PBEsol on HSE06 geometries gives the silicon–niobium complex (Si_Hf–Nb_Hf) in monoclinic HfO₂ (charge -1, spin 1, about C1 symmetry, nucleus: O with 2 Hf at 2.01 to 2.07 Å and 1 Nb at 2.15 Å, 2.15 Å from the atom with the most spin) a ¹⁷O A_iso of 2.73 MHz, an anisotropic part b of the ¹⁷O hyperfine interaction (A∥ = a_iso + 2b) of -1.83 MHz, a CQ(¹⁷O) of -1.64 MHz and a site spin magnetisation (Voronoi-cell integration) of 0.074 electrons.

HSE06 gives rhodium on the aluminum site (Rh_Al) in α-Al₂O₃ (#167) (charge +2, spin 1, about C1 symmetry, nucleus: O with 3 Al at 1.90 to 2.08 Å and 1 Rh at 1.95 Å, 1.95 Å from the atom with the most spin) a ¹⁷O A_iso of -3.40 MHz, an anisotropic part b of the ¹⁷O hyperfine interaction (A∥ = a_iso + 2b) of -5.68 MHz, a CQ(¹⁷O) of -5.03 MHz, a η of 0.43, a site spin magnetisation (Voronoi-cell integration) of 0.049 electrons and a s-projected spin magnetization within the atom's PAW sphere of 0.001 electrons.